DFT results

According to PBEsol on HSE06 geometries, a pair made of a tantalum atom occupying a hafnium lattice site and an indium atom occupying a hafnium lattice site in baddeleyite-type hafnium dioxide (charge state +1, total spin 1/2, approximate point group C1) has a spin population summed over all Hf atoms of -0.04 electrons, a spin population summed over all In atoms of 0.00 electrons, a spin population summed over all O atoms of 1.05 electrons and a spin population summed over all Ta atoms of 0.00 electrons.
According to PBEsol on HSE06 geometries, C on O's site next to interstitial K in alpha-quartz SiO2 in P3221 (charge 0, spin 1/2, about C1 symmetry, nucleus: K with 8 O at 2.48 to 3.01 Å, part of the defect, 4.96 Å from the atom with the most spin) (remark: the sign means little, as η is near 1) has a quadrupole coupling constant C_Q of ³⁹K of 4.30 MHz.
At the PBEsol on HSE06 geometries level, a pair made of a substitutional selenium dopant and a substitutional aluminum dopant in diamond cubic elemental silicon (charge 0, spin 1/2, about C3v symmetry, nucleus: Se with 3 Si at 2.50 to 2.51 Å and 1 Al at 2.55 Å, part of the defect, 2.5 Å from the atom with the most spin) (remark: probably depends on the cell's size; the isotropic part lacks core polarization; in a test radical the isotropic part was over 25% off the all-electron value) shows an A_iso(⁷⁷Se) of 1048 MHz and an anisotropic ⁷⁷Se hyperfine coupling constant b (A∥ = a + 2b) of 8.60 MHz.
According to HSE06, an O vacancy with added H near the interface of SiO2 on the polar faces of 4H-SiC (depth 3.1 Å from interface 1 into amorphous SiO2, 4H-SiC Si face (0001)) (remark: one site in one model; this method missed its lab check) has a Fermi contact coupling of 29Si at the atom carrying the most spin, charge state 0 of -1027.5 MHz.
At the HSE06 on r2SCAN geometries level, substitutional V on the Si site at the Si core of a Lomer dislocation in carborundum (SiC) in F-43m (Burgers vector 1/2⟨110⟩, line along ⟨110⟩, glide plane (001), core structure: 5/7 ring, one defect per 12.3 Å of line) (remark: the same calculation in r2SCAN missed its lab check in Si; the crystal between the cell's cores is strongly sheared) shows a segregation energy from the bulk (charge state +1) to the dislocation core (charge state 0), Fermi level at mid-gap, sign chosen so that positive means attraction of 1.01 eV, a dislocation binding energy of the defect with charge +1, positive if attractive of 0.61 eV and a dislocation binding energy of the defect with charge 0, positive if attractive of 1.05 eV.
According to PBEsol ΔSCF on r2SCAN+rVV10 geometries, an Al atom (bonded to 2 C, and to N of the surface) of intact adsorbed AlEt3 on AlN(10-10) (clean surface) (coverage 1.08 × 10¹⁴ cm⁻²) (remark: not checked against measurements; partly dissociated, with a bond stretched by over 18%; at best metastable, as a reacted form is lower) has an Al 2p3/2 BE shift vs. Al bonded to 3 C in AlEt3(g) of -0.80 eV.
According to r²SCAN, an H atom (neighbours Zn at 1.63 Å (which has 4 O), Zn at 1.71 Å (4 O); nearest O at 2.35 and 2.51 Å) at an O vacancy with one H 2.1 Å away (charge -1; as H on metal; the missing O was bonded to 2 In and 2 Zn; the metals nearest to the vacant site are Zn at 1.7 Å, In at 2.0 Å, Zn at 2.3 Å, In at 2.6 Å and Zn at 2.6 Å) in In-Zn-O in the amorphous phase (In:Zn at. ratio 1:3) (remark: such values missed their lab check, which had only other elements; a learned potential made the glass; it may ionize in a larger cell; metals trap two of the electrons, and in HSE06 such forms are almost never as stable as charge +1) has an electric quadrupole coupling constant C_Q of the ²H nucleus of 0.088 MHz and an EFG asymmetry parameter η of 0.09.
At the r²SCAN level, an In atom (bonded to 5 O; 3.76 Å from the defect) at interstitial H (charge +1; as a hydroxyl; nearest metals Ga at 2.2 Å, Ga at 2.4 Å, Ga at 2.5 Å, In at 2.9 Å and Ga at 3.3 Å) in In-Ga-O in the amorphous phase (In:Ga at. ratio 1:2) (remark: not checked against measurements; a learned potential made the glass; without the cell's charged background, about 0.2 eV higher per unit of positive charge; with the core hole its sign may differ) shows an initial-state In 1s core-level shift (CLS) from the mean In binding energy in the defect-free film of 0.18 eV and a defect-induced initial-state shift in the In 1s binding energy of the same atom of -0.09 eV.
According to r²SCAN, SiGe (F-43m) with V replacing 1.56% of the Ge atoms (3.7×10²⁰ cm⁻³) (ordered alloy, neutral dopants in a periodic supercell, undoped r2SCAN lattice parameters) (remark: not checked against measurements) has a spin-orbit correction to the Fermi level's depth below the valence band maximum of the undoped host with rigid bands at the same hole density of 0.053 eV.
According to ωB97X-D3(BJ), the pre-reaction complex of the gas-phase silylation ScBr3 + Si2Cl6 → Sc(SiCl3)Br2 + SiBrCl3 (singlet spin state) has a scissile Sc–Br bond distance of 2.44 Å, a MBO of the Sc–Br bond that breaks in the reaction of 0.98, an interatomic distance for the Si–Si bond that undergoes cleavage of 2.34 Å, a Mayer bond order of the silicon–silicon bond that breaks during the reaction of 0.89, a Sc–Si distance (bond formed in the reaction) of 3.75 Å and a Mayer bond order of the new Sc–Si bond made by the reaction of 0.00.
At the HSE06-D3(BJ) on r2SCAN+rVV10 geometries level, one HF molecule on free-standing monolayer h-BN with a triangular 16-atom hole (ten B and six N) whose 12 rim atoms are replaced by O (the relaxed defect's two sides differ, and one is called the upper, in its physisorption well on the way out below) shows a calculated band gap at Γ for a periodic sheet of 112 atoms of 6.06 eV.
At the PBEsol level, an SnS-type monolayer of PbGeSSe (Ge and Se above, Pb and S below) (in a form with no polar shift, on its own relaxed lattice) (remark: not checked against measurements) shows an energy difference ΔE relative to the polar phase of 22.59 meV per 4-atom cell.
At the ωB97M-V/C-PCM//B3LYP-D4 with no outer waters and a literature proton hydration energy level, the aqueous acid–base equilibrium [WO(C6H4O2)(C6H5O2)(OH)] ⇌ H⁺ + [WO(C6H4O2)2(OH)]⁻ (ligand, in any protonation state: catecholate) (remark: the same calculation in ωB97M-V/SMD missed its lab check) shows a pK_a at 25 °C of -4.0.
According to LAK on r2SCAN geometries, AlAs (F-43m) with Ge on 6.25% of the As sites (1.4×10²¹ cm⁻³) (periodic array of neutral dopants, at the undoped r2SCAN lattice, no spin-orbit coupling) (remark: not checked against measurements) has a calculated E_g (undoped host) of 2.167 eV.
According to PBEsol on r2SCAN geometries, Au on Os's site in OsAl in Pm-3m (rich limits set by the pure elements or spontaneous vacancies, ignoring other compounds) (remark: not checked against measurements) has an Au impurity formation energy in the Os-rich limit, referenced to bulk Au of -0.38 eV and an Au impurity formation energy in the Al-rich limit, referenced to bulk Au of -1.08 eV.
At the PBE0-D3(BJ)/SMD//B3LYP-D4 level, HF2⁻ (aq) cleavage of Si-H at an edge SiH-H group of a 10-atom, H-passivated silicon cage representing a (100) surface (1 M etchant, 3 more waters treated explicitly, associative channel) (remark: this method missed its lab check; the change with temperature is unreliable) shows a lg(k/s⁻¹) per bond from Eyring theory at 80 °C and c(etchant) = 1 mol/L of -1.2.
According to r²SCAN, Si migration by the interstitial mechanism in V2N in P-31m has a net Bader charge of the Si atom in the transition state of -0.28 e, a transition-state silicon magnetic moment of 0 Bohr magnetons, a relaxation volume at the saddle point of 13.6 Å³, a closest Si-V contact in the saddle-point configuration of 2.10 Å and a closest Si-N contact in the saddle-point configuration of 2.57 Å.
At the DD-PBE0 on r2SCAN geometries level, an extra Ni atom in amorphous GeSe (charge -1, Fermi level at mid-gap, mean over cells' lowest sites) (remark: not checked against measurements; a learned potential made the glass) shows an incorporation energy relative to an isolated Ni atom of -4.17 eV.
According to PBEsol, Co diffusion in bulk fcc Ir (remark: the same calculation in r2SCAN missed its lab check) has a Co_Ir–V_Ir pair migration barrier of 2.45 eV.
According to r2SCAN+rVV10, an MFM capacitor at V = 0 (film: Pca21 ZrO2 (111), both electrodes: Ru (0001)) (6 cation planes thick, hcp Ru strained to fit the film, abrupt single-domain model, polarization counted from cubic fluorite, with 1/2 O removed and 1/2 N added for each outermost cation at its top interface, polarized away from the top interface) (remark: not checked against measurements) has a ΔΦ_Bn (top interface, vs. stoichiometric interface) of -0.10 eV.
At the HSE06-D3//r2SCAN+rVV10 level, ZrCp(NMe2)3 adsorbed on Ge(100)-(2×1), with one OH and one H on each dimer, and every OH on the same side of the row (coverage 0.78 per nm², reacted: ZrC11H25N3O (with H2O from the surface, on Ge)) (remark: not checked against measurements; other products may be lower) shows an energy change on reactive adsorption of the gas-phase molecule (negative if exothermic) of -2.23 eV.
At the r2SCAN+rVV10 on r2SCAN geometries level, an Au atom inserted into amorphous Si3N4 (E_F = E_g/2 above the VBM) (remark: not checked against measurements; a learned potential made the glass; no lower charge was tried; the guest binds to a flaw of the glass in some cells) shows a lowest-energy charge state of -1 e.
According to LAK ΔSCF on r2SCAN geometries, the metal atom (of those within 4 Å) whose 1s level changes most at interstitial H (charge +1) in a-In–Ga–Zn–O with cation ratio In:Ga:Zn = 2:1:2 (remark: not checked against measurements; a learned potential made the glass; some sites include a lasting rearrangement of the glass) has an In 3d ΔBE spread (1σ over the 12 selected sites that are In) of 0.24 eV.
At the r2SCAN on HSE06 geometries level, an yttrium atom occupying a germanium lattice site in rutile germanium oxide in P42/mnm (charge +1, spin 1, about C2v symmetry, nucleus: Ge with 6 O at 1.88 to 1.92 Å, 4.3 Å from the atom with the most spin, mean of 4 alike) (remark: the isotropic part lacks core polarization) shows a ⁷³Ge isotropic HF parameter a of 1.04 MHz and an anisotropic ⁷³Ge hyperfine coupling constant b (A∥ = a + 2b) of -0.03 MHz.